Q: What does r2SCAN+rVV10 give for the band of the bend of OH bonded to Si (mixed with the Si-O stretch of OH bonded to Si; motion of the slab's own bonds; 4 modes per cell) at the reacting site after the step O-H* + SiMe3Cl → O-SiMe2Cl* + CH4 on α-cristobalite SiO2(101) with a single-silanol density of 4.9 nm⁻² (simulation cell of 1.6 nm²) (remark: such values missed their lab check in r2SCAN+rVV10; the product may have lower forms)?
A: The harmonic wavenumber (intensity-weighted mean) is 888 cm-1.